First-principles data

Formula; Symmetry; System; Method; Remark; Result
ScAuAl; P-62c; -; HSEsol; -; DOS within ~0.4 eV of EF 0.335 states/eV per atom
AlMn8CrTa2; P3m1, no. 156; neutral v_Ta (next to 3 Al, 12 Mn and 1 Ta), 36-atom supercell; DFT-PBEsol; -; "DOS within ~0.4 eV of EF 1.229 states/eV per atom; spin polarization near EF -0.61 %; total spin moment per cell 1.221 μB; maximum local spin moment 0.440 μB"
Ni2LiNa3K2O4; C222, no. 21; -; DFT-r2SCAN; doubtful: the average over energy may be far from the value at the Fermi level itself, and can even change the other way; DOS within ~0.4 eV of EF 0.448 states/eV per atom
Hf2ZrIr9; P4/mmm; Na substituting for Hf, 1 in 4; r²SCAN+D3(BJ)+SOC; -; DOS within ~0.4 eV of EF 0.791 states/eV per atom
Ag4Mg2Ba; I4/mmm, no. 139; neutral H_i, 28-atom supercell; DFT-r2SCAN; -; DOS within ~0.4 eV of EF 0.355 states/eV per atom
Mg6Ba2SiGe2; Amm2, no. 38; -; LAK; -; "DOS within ~0.4 eV of EF 0.332 states/eV per atom; ΔH_mix relative to Ba2Mg6Ge3 (P-62m) and Ba2Mg6Si3 (P-62m) 0.103 meV/atom"
Co8Nb2TaTi; P-4m2, no. 115; Pb_Nb, 1 of 4 replaced; MS0; -; "DOS within ~0.4 eV of EF 0.791 states/eV per atom; spin polarization near EF 32.06 %; maximum local spin moment 1.228 μB"
BiPt8; C2/m, no. 12; -; DFT-HSE06; -; DOS within ~0.4 eV of EF 0.767 states/eV per atom
InPtMg2Sr; I4mm, no. 107; neutral In_Pt, 25-atom supercell; DFT-HSE06; -; DOS within ~0.4 eV of EF 0.450 states/eV per atom
Ni6HfSi4; P-6m2, no. 187; -; SG4; doubtful: the average over energy may be far from the value at the Fermi level itself, and can even change the other way; DOS within ~0.4 eV of EF 0.479 states/eV per atom
Sn2Rh2Sr; Cmme, no. 67; Bi_Sn (5-fold site), 1 of 12 replaced; r²SCAN+SOC; -; DOS within ~0.4 eV of EF 0.574 states/eV per atom
Heusler Co2FeGe; Fm-3m, no. 225; Mn_Ge, 1 of 8 replaced; DFT-PBEsol; -; "DOS within ~0.4 eV of EF 0.993 states/eV per atom; spin polarization near EF -58.30 %; total spin moment per cell 46.36 μB; maximum local spin moment 3.140 μB"
A15 PtNb3; -; -; DFT (LDA); -; DOS within ~0.4 eV of EF 1.115 states/eV per atom
SnZr4; Imma, no. 74; Y_Zr (11-fold site), doped with 12.5% yttrium; DFT (LDA); -; DOS within ~0.4 eV of EF 1.167 states/eV per atom
CuAuCaGe2; I-4m2, no. 119; neutral v_Cu, 25-atom supercell; r²SCAN-L; -; DOS within ~0.4 eV of EF 0.359 states/eV per atom
CoCuSn3; P63mc; -; DFT-r2SCAN; -; "DOS within ~0.4 eV of EF 0.401 states/eV per atom; ΔH_mix relative to Cu2Sn3 (P63/mmc) and Co2Sn3 (P63/mmc) -31.05 meV/atom"
Co3N; P6_322, no. 182; P_N, 1 of 6 replaced; DFT-HSE06; doubtful: the cell isn't fully relaxed; "DOS within ~0.4 eV of EF 0.198 states/eV per atom; spin polarization near EF -34.45 %; total spin moment per cell 36.01 μB; maximum local spin moment 2.178 μB"
ScY4Se7; Cm, no. 8; neutral Sc_Y (site 2 of 4), 36-atom supercell; vdW-DF2; -; DOS within ~0.4 eV of EF 0.282 states/eV per atom
NbTa4TiC6; P3m1, no. 156; neutral Ta_Nb, 48-atom supercell; DFT-HSE06; -; DOS within ~0.4 eV of EF 0.272 states/eV per atom
TiRuAl5; P4/mmm; -; DFT-HSE06; -; DOS within ~0.4 eV of EF 0.318 states/eV per atom
NbTi2Si2C5; P3m1; -; DFT-HSE06; -; DOS within ~0.4 eV of EF 0.267 states/eV per atom
tetragonal MoGe2; -; W_Ge, 1 of 18 replaced; DFT-r2SCAN; -; DOS within ~0.4 eV of EF 0.334 states/eV per atom
MoVSe4; Pmma; Cl substituting for Se (next to 1 Mo and 2 V), 1 in 16; DFT (LDA); -; "DOS within ~0.4 eV of EF 0.527 states/eV per atom; total spin moment per cell 0.006 μB; maximum local spin moment 0.002 μB"
NiCu3Al2; P3m1; -; r²SCAN-L; doubtful: a missing or small moment may come from starting with too little spin, or none; DOS within ~0.4 eV of EF 0.526 states/eV per atom